DFT results

| formula | system | theory | distance from the Br atom to its nearest neighbour, O (charge +5) [Å] | displacement of the Br atom from the lattice site (charge +5) [Å] | distance from the Br atom to its nearest neighbour, O (charge +4) [Å] | displacement of the Br atom from the lattice site (charge +4) [Å] | distance from the Br atom to its nearest neighbour, O (charge +2) [Å] | displacement of the Br atom from the lattice site (charge +2) [Å] |
|---|---|---|---|---|---|---|---|---|
| cubic scandia | point defect Br_O | DD-RSH-CAM | 1.70 | 1.86 | 1.76 | 1.73 | 2.31 | 0.58 |